Simulation summary

Within WC, NbMo₅ (space group No. 65) is found to have a mean density of states in a window of roughly ±0.2 eV centred on EF of 0.548 states/eV per atom.
CoPd4Ni2Ag (space group P4mm) (on the lattice of CoPd4Ni2Cu) was studied in r²SCAN, where its mean density of states in a window of roughly ±0.2 eV centred on EF equals 0.897 states/eV per atom, its degree of spin polarisation around EF equals -68.17 % and its maximum atom-resolved spin moment equals 2.171 μ_B.
Within r²SCAN, Pt₅Ag₃ (space group No. 38) (under biaxial strain of -0.5% in the (001) plane) is found to have a mean density of states in a window of roughly ±0.2 eV centred on EF of 0.750 states/eV per atom, an energy relative to the unstrained structure of 0.723 meV atom⁻¹ and an average of the two in-plane principal stresses (tension taken as positive) of -1.465 GPa.
WAg (space group Pm-3m) was studied in PBEsol+SOC, where its mean density of states in a window of roughly ±0.2 eV centred on EF equals 1.221 states/eV per atom and its avg. Fermi velocity vF equals 3.443 10⁵ m/s.
Na₂TiN₂ (space group No. 164) was studied in PBEsol, where its mean density of states in a window of roughly ±0.2 eV centred on EF equals 0.249 states/eV per atom.
TiGa₇ (space group No. 225) (keeping the TiAl₇ lattice) was studied in HSE06, where its mean density of states in a window of roughly ±0.2 eV centred on EF equals 0.443 states/eV per atom.
Within OFR2, YZnGa (space group No. 44) (-3% [001] uniaxial strain) is found to have a mean density of states in a window of roughly ±0.2 eV centred on EF of 0.601 states/eV per atom.
HfTaW₂Si₄ (space group No. 47) was studied in AM05, where its mean density of states in a window of roughly ±0.2 eV centred on EF equals 0.543 states/eV per atom.
Within r²SCAN, Zr₂PdSi₂ (space group No. 71) (at 4.5 GPa) is found to have a mean density of states in a window of roughly ±0.2 eV centred on EF of 0.553 states/eV per atom.
Ga₄SbBi₃ (space group No. 160) (+1.12% shear deformation between [11̄00] and [0001]) was studied in PBEsol, where its mean density of states in a window of roughly ±0.2 eV centred on EF equals 0.083 states/eV per atom, its energy relative to the unstrained structure equals 0.240 meV atom⁻¹ and its tangential stress equals 0.222 GPa.
Ti2Bi (space group I4/mmm) was studied in LDA, where its mean density of states in a window of roughly ±0.2 eV centred on EF equals 1.259 states/eV per atom.
Zr₂NiGeSi (space group No. 12) was studied in PBEsol, where its mean density of states in a window of roughly ±0.2 eV centred on EF equals 0.586 states/eV per atom, its isotropic shear modulus μ (Hill approximation) equals 78.28 GPa, its aggregate Young's modulus Y (VRH) equals 202.1 GPa, its Poisson's ratio (Voigt–Reuss–Hill average) equals 0.290, its vL (polycrystal) equals 6.125 km s⁻¹ and its polycrystalline shear wave velocity equals 3.328 km s⁻¹.